Task: estimate the DFT (PBEsol) result for KNaZn2As2 (space group P-3m1).
Answer: bulk modulus K 37 GPa

Q: What does DFT (PBEsol) give for KCuAl2Se4 (space group I-4)?
A: The bulk modulus K is 39 GPa.

Q: What does SevenNet-0 (machine-learned potential) give for Cu2NiLa (space group R-3m)?
A: The bulk modulus K is 87 GPa.

Q: What does SevenNet-0 (machine-learned potential) give for IrPt5Ge2Si (space group Amm2) (remark: doubtful: it relaxed to a cell whose proportions differ from the given one's by over 8%)?
A: The bulk modulus K is 166 GPa.